First-principles data

Formula, Case, Method, Remark, Initial-state Zn 1s binding-energy shift (relative to its element's mean in the defect-free film) [eV], Initial-state Zn 1s binding-energy shift (relative to the same atom without the defect) [eV]
"amorphous multicomponent oxide with In, Ga and Zn cations in a mole ratio of 5:1:6", "Zn atom (bonded to 3 O and 1 H; to 4 O without the defect; 1.86 Å from the defect) at an O vacancy holding one H (charge +1; as H on metal; the missing O was bonded to 1 In, 1 Ga and 1 Zn; nearest metals Ga at 1.8 Å, Zn at 2.0 Å, In at 2.5 Å, Zn at 3.3 Å and In at 3.8 Å)", r2SCAN, "not checked against measurements; a learned potential made the glass; without the cell's charged background, about 0.2 eV higher per unit of positive charge; with the core hole its sign may differ", 0.44, 0.76
amorphous InGaZnO4 cooled from the melt at 3 K/ps, "Zn atom (bonded to 4 O; 3.95 Å from the defect) at an O vacancy (charge 0; the missing O was bonded to 1 In, 1 Ga and 1 Zn; nearest metals Ga at 1.5 Å, Zn at 1.8 Å, In at 1.8 Å, In at 3.4 Å and Zn at 3.4 Å)", r2SCAN, not checked against measurements; a learned potential made the glass; with the core hole its sign may differ, 0.08, -0.06
amorphous gallium zinc oxide with an atomic Ga:Zn ratio of 1:2, "Zn atom (bonded to 4 O; to 5 O without the defect; 2.04 Å from the defect) at an O vacancy holding one H (charge -1; as H on metal; the missing O was bonded to 1 Ga and 3 Zn; nearest metals Zn at 1.5 Å, Zn at 1.6 Å, Zn at 1.8 Å, Zn at 2.0 Å and Zn at 3.3 Å)", r2SCAN, "not checked against measurements; a learned potential made the glass; metals trap two of the electrons, and in HSE06 such forms are almost never as stable as charge +1; without the cell's charged background, about 0.2 eV higher per unit of positive charge; with the core hole its sign may differ", 0.23, 0.76
amorphous indium zinc oxide with an atomic In:Zn ratio of 1:3, "Zn atom (bonded to 4 O; 2.60 Å from the defect) at interstitial H (charge -1; as a hydroxyl; nearest metals Zn at 2.6 Å, In at 2.7 Å, In at 2.8 Å, Zn at 2.9 Å and Zn at 2.9 Å)", r2SCAN, "not checked against measurements; a learned potential made the glass; it may ionize in a larger cell; metals trap two of the electrons, and in HSE06 such forms are almost never as stable as charge +1; without the cell's charged background, about 0.2 eV higher per unit of positive charge; with the core hole its sign may differ", -0.28, -0.12
amorphous indium zinc oxide with an atomic In:Zn ratio of 1:2, "Zn atom (neighbours O at 1.90, 1.91 and 1.95 Å; H at 1.85 Å; nearest metal In at 3.04 Å; 1.85 Å from the defect) at an O vacancy holding two H (charge +2; as one H on metal and a hydroxyl; the missing O was bonded to 2 In and 2 Zn; nearest metals Zn at 1.9 Å, In at 2.0 Å, In at 2.3 Å, Zn at 3.0 Å and Zn at 3.5 Å)", r2SCAN, "not checked against measurements; a learned potential made the glass; without the cell's charged background, about 0.2 eV higher per unit of positive charge; with the core hole its sign may differ", 0.61, 0.65
amorphous indium zinc oxide with an atomic In:Zn ratio of 1:1, "Zn atom (bonded to 5 O; 3.69 Å from the defect) at an O vacancy holding one H (charge -1; as H on metal; the missing O was bonded to 1 In and 3 Zn; nearest metals Zn at 1.8 Å, Zn at 2.1 Å, In at 2.2 Å, Zn at 2.4 Å and Zn at 3.3 Å)", r2SCAN, "not checked against measurements; a learned potential made the glass; it may ionize in a larger cell; metals trap two of the electrons, and in HSE06 such forms are almost never as stable as charge +1; without the cell's charged background, about 0.2 eV higher per unit of positive charge; with the core hole its sign may differ", -0.29, 0.09
"amorphous multicomponent oxide with In, Ga and Zn cations in a mole ratio of 1:1:2", "Zn atom (bonded to 4 O; 2.80 Å from the defect) at an O vacancy holding two H (charge +2; as one H on metal and a hydroxyl; the missing O was bonded to 1 In, 1 Ga and 2 Zn; nearest metals In at 2.0 Å, Zn at 2.2 Å, Zn at 2.4 Å, Ga at 2.6 Å and Zn at 3.5 Å)", r2SCAN, "not checked against measurements; a learned potential made the glass; includes a lasting rearrangement of the glass; without the cell's charged background, about 0.2 eV higher per unit of positive charge; with the core hole its sign may differ", 0.05, 0.08
"amorphous multicomponent oxide with In, Ga and Zn cations in a mole ratio of 3:1:2", "Zn atom (bonded to 4 O; 3.21 Å from the defect) at an O vacancy (charge +2; the missing O was bonded to 3 In and 1 Ga; nearest metals Ga at 2.2 Å, In at 2.3 Å, In at 2.4 Å, In at 2.5 Å and Zn at 3.2 Å)", r2SCAN, "not checked against measurements; a learned potential made the glass; without the cell's charged background, about 0.2 eV higher per unit of positive charge; with the core hole its sign may differ", 0.14, 0.12
amorphous indium zinc oxide with an atomic In:Zn ratio of 2:1, "Zn atom (bonded to 4 O; 3.37 Å from the defect) at interstitial H (charge +1; as a hydroxyl; nearest metals Zn at 2.4 Å, In at 2.7 Å, In at 2.7 Å, Zn at 2.8 Å and In at 2.9 Å)", r2SCAN, "not checked against measurements; a learned potential made the glass; includes a lasting rearrangement of the glass; without the cell's charged background, about 0.2 eV higher per unit of positive charge; with the core hole its sign may differ", -0.25, -0.10
"amorphous multicomponent oxide with In, Ga and Zn cations in a mole ratio of 1:3:6", "Zn atom (bonded to 3 O and 1 H; to 4 O without the defect; 1.65 Å from the defect) at an O vacancy holding one H (charge -1; as H on metal; the missing O was bonded to 1 Ga and 2 Zn; nearest metals Ga at 1.5 Å, Zn at 1.7 Å, Zn at 1.8 Å, Zn at 2.7 Å and Ga at 3.3 Å)", r2SCAN, "not checked against measurements; a learned potential made the glass; metals trap two of the electrons, and in HSE06 such forms are almost never as stable as charge +1; without the cell's charged background, about 0.2 eV higher per unit of positive charge; with the core hole its sign may differ", 0.85, 0.48
amorphous indium zinc oxide with an atomic In:Zn ratio of 1:5, "Zn atom (bonded to 4 O; 3.01 Å from the defect) at interstitial H (charge -1; as a hydroxyl; nearest metals Zn at 2.4 Å, Zn at 2.4 Å, Zn at 2.6 Å, Zn at 2.8 Å and Zn at 2.9 Å)", r2SCAN, "not checked against measurements; a learned potential made the glass; it may ionize in a larger cell; metals trap two of the electrons, and in HSE06 such forms are almost never as stable as charge +1; includes a lasting rearrangement of the glass; without the cell's charged background, about 0.2 eV higher per unit of positive charge; with the core hole its sign may differ", -0.18, 0.02
"amorphous multicomponent oxide with In, Ga and Zn cations in a mole ratio of 1:3:2", "Zn atom (bonded to 4 O; 3.80 Å from the defect) at an O vacancy (charge +2; the missing O was bonded to 1 In, 1 Ga and 1 Zn; nearest metals Zn at 2.4 Å, In at 2.5 Å, Ga at 2.8 Å, Zn at 3.1 Å and Zn at 3.3 Å)", r2SCAN, "not checked against measurements; a learned potential made the glass; without the cell's charged background, about 0.2 eV higher per unit of positive charge; with the core hole its sign may differ", -0.28, -0.32
"amorphous multicomponent oxide with In, Ga and Zn cations in a mole ratio of 4:2:3", "Zn atom (bonded to 4 O; 3.74 Å from the defect) at interstitial H (charge -1; as a hydroxyl; nearest metals In at 2.4 Å, In at 2.5 Å, Ga at 2.9 Å, Ga at 2.9 Å and In at 3.1 Å)", r2SCAN, "not checked against measurements; a learned potential made the glass; it may ionize in a larger cell; metals trap two of the electrons, and in HSE06 such forms are almost never as stable as charge +1; includes a lasting rearrangement of the glass; without the cell's charged background, about 0.2 eV higher per unit of positive charge; with the core hole its sign may differ", 0.10, -0.10
"amorphous multicomponent oxide with In, Ga and Zn cations in a mole ratio of 1:1:4", "Zn atom (bonded to 5 O; 2.42 Å from the defect) at interstitial H (charge -1; as a hydroxyl; nearest metals Zn at 2.2 Å, Zn at 2.4 Å, Zn at 2.4 Å, Ga at 2.6 Å and In at 2.9 Å)", r2SCAN, "not checked against measurements; a learned potential made the glass; it may ionize in a larger cell; metals trap two of the electrons, and in HSE06 such forms are almost never as stable as charge +1; without the cell's charged background, about 0.2 eV higher per unit of positive charge; with the core hole its sign may differ", -0.12, -0.39
"amorphous multicomponent oxide with In, Ga and Zn cations in a mole ratio of 2:1:2", "Zn atom (bonded to 5 O; 3.85 Å from the defect) at an O vacancy (charge +2; the missing O was bonded to 1 In, 1 Ga and 1 Zn; nearest metals Zn at 2.3 Å, Ga at 2.7 Å, In at 3.0 Å, In at 3.1 Å and Ga at 3.4 Å)", r2SCAN, "not checked against measurements; a learned potential made the glass; without the cell's charged background, about 0.2 eV higher per unit of positive charge; with the core hole its sign may differ", -0.06, 0.06
"amorphous multicomponent oxide with In, Ga and Zn cations in a mole ratio of 10:1:1", "Zn atom (bonded to 5 O; 2.66 Å from the defect) at an O vacancy holding two H (charge +2; as one H on metal and a hydroxyl; the missing O was bonded to 3 In and 1 Zn; nearest metals In at 1.9 Å, In at 2.3 Å, Zn at 2.6 Å, In at 2.8 Å and In at 3.4 Å)", r2SCAN, "not checked against measurements; a learned potential made the glass; without the cell's charged background, about 0.2 eV higher per unit of positive charge; with the core hole its sign may differ", -0.55, -0.06
amorphous Ga-Zn oxide (Ga:Zn = 1:1), "Zn atom (bonded to 4 O; 3.67 Å from the defect) at an O vacancy holding two H (charge 0; as two H on metals; the missing O was bonded to 2 Ga and 1 Zn; nearest metals Ga at 1.8 Å, Zn at 1.9 Å, Ga at 2.2 Å, Zn at 3.2 Å and Ga at 3.2 Å)", r2SCAN, not checked against measurements; a learned potential made the glass; with the core hole its sign may differ, -0.51, -0.22
"amorphous multicomponent oxide with In, Ga and Zn cations in a mole ratio of 2:1:1", "Zn atom (neighbours O at 1.83, 1.87, 1.96 and 2.31 Å; nearest metal Zn at 2.80 Å; 2.4 Å from the defect) at interstitial H (charge +1; as a hydroxyl; nearest metals Zn at 2.4 Å, Ga at 2.5 Å, In at 2.7 Å, Zn at 2.8 Å and Ga at 3.1 Å)", r2SCAN, "not checked against measurements; a learned potential made the glass; without the cell's charged background, about 0.2 eV higher per unit of positive charge; with the core hole its sign may differ", 0.34, 0.45
"amorphous multicomponent oxide with In, Ga and Zn cations in a mole ratio of 5:1:3", "Zn atom (bonded to 4 O; 3.58 Å from the defect) at an O vacancy (charge 0; the missing O was bonded to 2 In, 1 Ga and 1 Zn; nearest metals Ga at 1.8 Å, In at 2.1 Å, In at 2.1 Å, Zn at 2.5 Å and Ga at 3.5 Å)", r2SCAN, not checked against measurements; a learned potential made the glass; with the core hole its sign may differ, 0.15, 0.12
"amorphous multicomponent oxide with In, Ga and Zn cations in a mole ratio of 4:1:1", "Zn atom (bonded to 5 O; to 4 O without the defect; 2.66 Å from the defect) at interstitial H (charge -1; as a hydroxyl; nearest metals In at 2.6 Å, In at 2.6 Å, Zn at 2.7 Å, In at 2.8 Å and In at 2.8 Å)", r2SCAN, "not checked against measurements; a learned potential made the glass; metals trap two of the electrons, and in HSE06 such forms are almost never as stable as charge +1; without the cell's charged background, about 0.2 eV higher per unit of positive charge; with the core hole its sign may differ", -0.07, -0.24